Calculated properties

formula & space group & system & theory & remark & a-axis lattice thermal conductivity [W/mK] & lattice thermal conductivity along the b axis [W/mK] & lattice thermal conductivity along [001] [W/mK] \\
\hline
Cu$_2$Si$_2$AsP$_3$ & C2, #5 & temperature: 600 K & r²SCAN & metallic, and in good metals electrons carry most of the heat; the lattice part leaves out scattering by electrons, so may be too high & 5.4 & 3.8 & 5.5 \\